At the DFT (PBEsol) level, the band of the O-H stretch of OH bonded to Ta (one mode per cell) at the reacting site after the step Ta-O-H* + HfCl4 → Ta-O-HfCl3* + HCl (earlier: TaCl5 binds at O-H and loses Cl as HCl, then H2O replaces the grafted group's Cl with OH, releasing HCl (four times)) on hydroxylated (101) face of α-cristobalite SiO2 with 4.9 OH nm⁻² present as single silanols (1.6 nm² cell) (remark: such values missed their lab check in r2SCAN+rVV10; the product may have lower forms) shows a harm. freq. of 3734 cm⁻¹. According to DFT (PBEsol), the band of the symmetric In-C stretch of CH3 bonded to In (one mode per cell) at the reacting site after the step O-H* + InMe3 → O-InMe2* + CH4 on hydroxylated monoclinic HfO2(-111) with terminal and bridging OH densities of 2.3 and 2.3 nm⁻² respectively (1.3 nm² cell) (remark: such values missed their lab check in r2SCAN+rVV10; another conformer than in r2SCAN+rVV10; noisy force constants; the product may have lower forms) has a harm. freq. of 469 cm⁻¹. At the r²SCAN+rVV10 level, a gain peak (mostly the symmetric C-H stretch of CH3 bonded to N; the lower in wavenumber of 2 such) in the infrared difference spectrum (after less before, reacting groups only, field normal to the surface, 20 cm-1 line width) of the step Hf(NMe2)4 → Hf(NMe2)3* + NMe2* on Ru(0001) with 0.25 ML of O in hcp hollows, (2×2) (1.0 nm² cell) (remark: such values missed their lab check in r2SCAN+rVV10; the product may have lower forms) shows a harm. freq. of 2927 cm⁻¹. At the r²SCAN+rVV10 level, the band of the scissor of NH2 bonded to Si (the higher in wavenumber of 2 such; one mode per cell) at the reacting site after the step Ru(chd)(CO)3 → Ru(chd)(CO)2* + CO (chd = 1,3-cyclohexadiene) on β-Si3N4(0001) with 6.0 NH2/nm² and 6.0 NH/nm² (1.5 nm² cell) (remark: such values missed their lab check in r2SCAN+rVV10; the product may have lower forms) shows a harm. freq. of 1567 cm⁻¹ and a vibrational wavenumber in the harmonic approximation with hydrogen exchanged for deuterium of 1165 cm⁻¹.